{"compound": "monoclinic ZrO2", "space_group": "P21/c", "system": "C on O's site, charge +1, spin 1/2, on the O site with 3 Zr at a mean 2.09 Å, about C1 symmetry, nucleus: Zr with 6 O at 2.08 to 2.26 Å and 1 C at 2.29 Å, 2.29 Å from the atom with the most spin", "method": "HSE06", "remark": "this charge is never the stable one; the isotropic part is numerically unsure by about 3 MHz; the isotropic part lacks core polarization", "isotropic hyperfine parameter a for zirconium-91 [MHz]": -7.95}